Computed values

| formula | space group | method | single-crystal elastic constant C44 [GPa] | Poisson's ratio (Hill) | longitudinal sound velocity v_l (polycrystalline) [km/s] | polycrystalline transverse sound velocity [km/s] | Debye temperature (elastic) [K] |
|---|---|---|---|---|---|---|---|
| Rh2LaB2N | I4/mmm, No. 139 | PET-OMat-S (machine-learned potential) | 74.06 | 0.315 | 6.046 | 3.144 | 448.8 |
| AlInLa | P-6m2, No. 187 | PET-OMat-S (machine-learned potential) | 52.22 | 0.211 | 4.197 | 2.541 | 281.3 |